ωB97M-V/SMD//B3LYP-D4 run on HfO₂ cluster model HfF₃-OHf(OH)₃ in the intermediate state of its Hf–O bond-breaking reaction with F⁻ in water, 3 further explicit waters, etchant at 1 mol/L, a path on which the metal first binds the new group; at this point: with the bond whole and a new group other than water on the metal finished: Wiberg bond index (WBI) for the Hf-O bond to the departing group = 0.45, partial charge on the central Hf from IAO population analysis = 1.84 e, net atomic charge of the leaving O from IAO population analysis = -0.83 e
ωB97M-V/SMD//B3LYP-D4 run on second intermediate in the aqueous cleavage of the Hf-O bond of Hf(OSiH3)2(OH)-OSiH3 (a cluster model of a silicate of Hf) by H3PO4, 3 further explicit waters, etchant at 1 mol/L, a path on which the metal first binds the new group; at this point: with the bond whole and a new group other than water on the metal finished: Wiberg bond index (WBI) for the Hf-O bond to the departing group = 0.36, partial charge on the central Hf from IAO population analysis = 1.74 e, net atomic charge of the leaving O from IAO population analysis = -0.85 e
ωB97M-V/SMD//B3LYP-D4 run on intermediate for Hf-O bond breaking in aqueous H₃PO₄ etching of HfO₂ (cluster model Hf(OH)₃-OHf(OH)₃), 6 further explicit waters, etchant at 1 mol/L, a path on which the metal first binds the new group; at this point: with the bond whole and a new group other than water on the metal finished: Wiberg bond index (WBI) for the Hf-O bond to the departing group = 0.53, partial charge on the central Hf from IAO population analysis = 1.73 e, net atomic charge of the leaving O from IAO population analysis = -0.79 e